Simulation summary

- alpha-quartz GeO₂ (P3₁21, No. 152), substitutional nitrogen impurity at the oxygen site (N_O), charge +1, spin 1, about C1 symmetry, nucleus: Ge with 3 O at 1.71 to 1.73 Å and 1 N at 1.93 Å, 1.93 Å from the atom with the most spin: HSE06 (remark: a lower, rearranged state exists; the isotropic part lacks core polarization) principal ⁷³Ge hyperfine value (smallest in size) 8.77 MHz, principal ⁷³Ge hyperfine value (middle in size) 9.00 MHz, principal ⁷³Ge hyperfine value (largest in size) 9.80 MHz
- Ge, monovacancy (V_Ge), at the measured lattice, charge -2, spin 1, about C3v symmetry, nucleus: Ge with 3 Ge at 2.49 to 2.51 Å, with the most spin, mean of 3 alike: HSE06 (remark: the ground state is unsure; probably depends on the cell's size; sensitive to the k-mesh; the isotropic part lacks core polarization) principal ⁷³Ge hyperfine value (smallest in size) -91.2 MHz, principal ⁷³Ge hyperfine value (middle in size) -91.6 MHz, principal ⁷³Ge hyperfine value (largest in size) -106 MHz
- zincblende SiGe, substitutional nitrogen impurity at the silicon site (N_Si), an ordered alloy, charge 0, spin 1/2, about Td symmetry, nucleus: Ge with 1 N at 2.13 Å and 3 Si at 2.44 Å, with the most spin, mean of 4 alike: HSE06 (remark: the isotropic part lacks core polarization) principal ⁷³Ge hyperfine value (smallest in size) -34.0 MHz, principal ⁷³Ge hyperfine value (middle in size) -34.0 MHz, principal ⁷³Ge hyperfine value (largest in size) -44.8 MHz
- α-quartz SiO₂, germanium–oxygen complex (Ge_Si–Oᵢ), charge -1, spin 1/2, about C1 symmetry, nucleus: Ge with 5 O at 1.76 to 1.91 Å, part of the defect, 1.91 Å from the atom with the most spin: HSE06 (remark: the isotropic part lacks core polarization) principal ⁷³Ge hyperfine value (smallest in size) 37.8 MHz, principal ⁷³Ge hyperfine value (middle in size) 39.5 MHz, principal ⁷³Ge hyperfine value (largest in size) 42.3 MHz
- cubic In₂O₃, germanium–nitrogen complex (Ge_In–N_O), charge +3, spin 1/2, on the In site with 6 O at a mean 2.19 Å, about C1 symmetry, nucleus: Ge with 4 O at 1.84 to 1.93 Å and 1 N at 1.87 Å, part of the defect, 1.87 Å from the atom with the most spin: HSE06 (remark: the isotropic part lacks core polarization) principal ⁷³Ge hyperfine value (smallest in size) 20.2 MHz, principal ⁷³Ge hyperfine value (middle in size) 20.6 MHz, principal ⁷³Ge hyperfine value (largest in size) 22.0 MHz
- β-Si₃N₄, substitutional germanium impurity at the nitrogen site (Ge_N), charge +2, spin 1/2, on the N site with 3 Si at a mean 1.73 Å, about C1 symmetry, nucleus: Ge with 1 N at 2.07 Å and 3 Si at 2.23 to 2.35 Å, part of the defect and with the most spin: HSE06 (remark: this charge is never the stable one; the isotropic part lacks core polarization) principal ⁷³Ge hyperfine value (smallest in size) -25.9 MHz, principal ⁷³Ge hyperfine value (middle in size) 54.8 MHz, principal ⁷³Ge hyperfine value (largest in size) 56.0 MHz